Simulation summary

the reaction Ir(EtCp)(CO)2* + O* → Ir(cyclo[C(CHCH3)CHCHCHCH])(CO)2* + OH* on Ir(111) by harmonic transition-state theory on optB88-vdW//rev-vdW-DF2 (remark: the same calculation in rev-vdW-DF2 missed its lab check on barriers) => log10 of the forward rate coefficient in s⁻¹ per surface site at 200 °C, for unit coverages of the reactants 1.8, log10 of the forward rate coefficient in s⁻¹ per surface site at 300 °C, for unit coverages of the reactants 3.8, log10 of the forward rate coefficient in s⁻¹ per surface site at 400 °C, for unit coverages of the reactants 5.3, base-10 logarithm of the per-site reverse rate constant in s⁻¹ at 300 °C and unit coverages 1.8
reaction MoHCp2* → MoCp2* + H* on Mo(110) by harmonic transition-state theory on rev-vdW-DF2 (remark: this method missed its lab check on barriers) => 200 °C forward rate constant, log10(k/s⁻¹) 12.2, 300 °C forward rate constant, log10(k/s⁻¹) 12.3, 400 °C forward rate constant, log10(k/s⁻¹) 12.4, base-10 logarithm of the per-site reverse rate constant in s⁻¹ at 300 °C and unit coverages 11.1
dissociation of adsorbed RuH(PF2)2 into adsorbed Ru(PF2)2 and H on Ru(0001) by harmonic transition-state theory on r²SCAN+rVV10//rev-vdW-DF2 (remark: the same calculation in rev-vdW-DF2 missed its lab check on barriers; no saddle, as the path falls straight to the products) => 200 °C forward rate constant, log10(k/s⁻¹) 13.0, 300 °C forward rate constant, log10(k/s⁻¹) 13.1, 400 °C forward rate constant, log10(k/s⁻¹) 13.0, base-10 logarithm of the per-site reverse rate constant in s⁻¹ at 300 °C and unit coverages 11.5
the reaction Rh(CH2CHCH2)3* → Rh(CH2CHCH2)2* + CH2CHCH2* on Rh(211) by harmonic transition-state theory on r²SCAN+rVV10//rev-vdW-DF2 (remark: the same calculation in rev-vdW-DF2 missed its lab check on barriers; it probably has a faster way to split; DFT didn't follow the whole path; the slab's lower magnetic state isn't used) => 200 °C forward rate constant, log10(k/s⁻¹) 9.8, 300 °C forward rate constant, log10(k/s⁻¹) 10.2, 400 °C forward rate constant, log10(k/s⁻¹) 10.5, base-10 logarithm of the per-site reverse rate constant in s⁻¹ at 300 °C and unit coverages -2.0, log10 of the reaction probability per gas-surface collision at 300 °C 0.0